Calculated properties

At the ωB97M-V//ωB97X-D3(BJ) level, gaseous BCl(NC4H8) (name: chloro(pyrrolidino)boron) (remark: not checked against measurements) shows an adiabatic electron affinity of 0.64 eV.

At the CCSD(T)//ωB97X-D3(BJ) level, gaseous SnHEt3 (name: triethylhydridotin) (remark: not checked against measurements; the ion is at best metastable) shows an adiabatic electron affinity of -0.67 eV and an anion vertical detachment energy of 0.68 eV.

At the B2GP-PLYP-D3(BJ)//ωB97X-D3(BJ) level, gaseous SbH(iPr)2 (name: hydridodiisopropylantimony) (remark: not checked against measurements; the ion is at best metastable) shows an adiabatic electron affinity of -0.69 eV and an anion vertical detachment energy of 0.33 eV.

At the ωB97M-V//ωB97X-D3(BJ) level, gaseous Zr(OMe)4(NCMe) (name: (acetonitrile)tetramethoxozirconium) (remark: not checked against measurements; the ion may have a lower form) shows an adiabatic electron affinity (the anion is rearranged) of 0.21 eV.

At the ωB97M-V//ωB97X-D3(BJ) level, gaseous ZrO (name: zirconium monoxide) (remark: a ground state's spin is unsure; spin-contaminated) shows an adiabatic electron affinity of 1.12 eV.

At the CCSD(T)//ωB97X-D3(BJ) level, gaseous BCl2(NHtBu) (name: (tert-butylamino)dichloroborane) (remark: not checked against measurements; the ion is at best metastable; a dipole-bound anion wouldn't show in this basis) shows an adiabatic electron affinity of -0.59 eV.

According to ωB97M-V//ωB97X-D3(BJ), gaseous Cu(acac)(NCMe) (name: (acetonitrile)(acetylacetonato)copper) (remark: not checked against measurements; the ion may have a lower form) has an adiabatic electron affinity (the anion is rearranged) of 0.07 eV.

At the ωB97M-V//ωB97X-D3(BJ) level, gaseous Rh(vtms)(CO) (name: carbonyl(vinyltrimethylsilane)rhodium) (remark: not checked against measurements) shows an adiabatic electron affinity of 1.62 eV.

According to r2SCAN-D4//ωB97X-D3(BJ), gaseous CoCl2(AsH3) (name: (arsine)dichlorocobalt) (remark: not checked against measurements; another form is lower in this method) has an adiabatic electron affinity (the anion is in loosely held pieces) of 2.10 eV and an anion vertical detachment energy (the anion is in loosely held pieces) of 2.80 eV.

According to r2SCAN-D4//ωB97X-D3(BJ), gaseous CuCl2 (name: copper dichloride) (remark: the double hybrid and the other functionals disagree) has an adiabatic electron affinity of 3.77 eV.

At the CCSD(T)//ωB97X-D3(BJ) level, gaseous B(CH2tBu)Cl2 (name: dichloro(neopentyl)borane) (remark: not checked against measurements) shows an adiabatic electron affinity of 0.18 eV and an anion vertical detachment energy of 1.20 eV.

At the ωB97M-V//ωB97X-D3(BJ) level, gaseous MoCl4(NCMe) (name: (acetonitrile)tetrachloromolybdenum) (remark: not checked against measurements; the ion may have a lower form) shows an adiabatic electron affinity of 2.57 eV.

According to B2GP-PLYP-D3(BJ)//ωB97X-D3(BJ), gaseous Mo(NH3) (name: amminemolybdenum) (remark: not checked against measurements; a ground state's spin is unsure) has an adiabatic electron affinity (the anion is in loosely held pieces) of 0.50 eV.

At the PBE0-D3(BJ)//ωB97X-D3(BJ) level, gaseous Cr(CO)3 (name: tricarbonylchromium) (remark: a ground state's spin is unsure) shows an adiabatic electron affinity of 1.39 eV.

At the r2SCAN-D4//ωB97X-D3(BJ) level, gaseous Fe(CO)4(PF3) (name: tetracarbonyl(trifluorophosphine)iron) (remark: not checked against measurements; the double hybrid and the other functionals disagree; the ion is at best metastable) shows an adiabatic electron affinity of 1.15 eV and an anion vertical detachment energy of 2.45 eV.

At the CCSD(T)//ωB97X-D3(BJ) level, gaseous W(CO)4 (name: tetracarbonyltungsten) shows an adiabatic electron affinity of 1.97 eV.

According to ωB97M-V//ωB97X-D3(BJ), gaseous SbMe2(OSiMe3) (name: dimethyl(trimethylsiloxo)antimony) (remark: not checked against measurements; the ion is at best metastable) has an adiabatic electron affinity of -0.01 eV and an anion vertical detachment energy of 1.25 eV.

According to B2GP-PLYP-D3(BJ)//ωB97X-D3(BJ), gaseous TaO2 (name: tantalum dioxide) (remark: this method's mean absolute error is over its lab check's limit; lacks much of the ion's spin-orbit lowering) has an adiabatic electron affinity of 2.15 eV.

At the CCSD(T)//ωB97X-D3(BJ) level, gaseous AlMe2(OtBu) (name: (tert-butoxo)dimethylaluminium) (remark: not checked against measurements; the ion is at best metastable) shows an adiabatic electron affinity of -0.06 eV and an anion vertical detachment energy of 0.74 eV.

According to PBE0-D3(BJ)//ωB97X-D3(BJ), gaseous Cr(CO)5(SMe2) (name: pentacarbonyl(dimethyl sulfide)chromium) (remark: not checked against measurements) has an adiabatic electron affinity (the anion is in loosely held pieces) of 1.01 eV and an anion vertical detachment energy (the anion is in loosely held pieces) of 2.65 eV.

At the r2SCAN-D4//ωB97X-D3(BJ) level, gaseous FeCpMe(CO)2 (name: dicarbonyl(cyclopentadienyl)(methyl)iron) (remark: not checked against measurements; the double hybrid and the other functionals disagree) shows an adiabatic electron affinity of 0.43 eV.

At the r2SCAN-D4//ωB97X-D3(BJ) level, gaseous Ru(CO)4(PH3) (name: tetracarbonyl(phosphine)ruthenium) (remark: not checked against measurements) shows an adiabatic electron affinity (the anion is in loosely held pieces) of 1.03 eV and an anion vertical detachment energy (the anion is in loosely held pieces) of 2.56 eV.

According to ωB97M-V//ωB97X-D3(BJ), gaseous VH(vinyl)2 (name: hydridodivinylvanadium) (remark: not checked against measurements) has an adiabatic electron affinity (the anion is rearranged) of 1.12 eV.

According to ωB97M-V//ωB97X-D3(BJ), gaseous VCl2(NHtBu) (name: (tert-butylamido)dichlorovanadium) (remark: not checked against measurements) has an adiabatic electron affinity (the anion is rearranged) of 1.95 eV.

At the ωB97M-V//ωB97X-D3(BJ) level, gaseous Zr(tBu)(OMe)2 (name: (tert-butyl)dimethoxozirconium) (remark: not checked against measurements) shows an adiabatic electron affinity of 0.24 eV.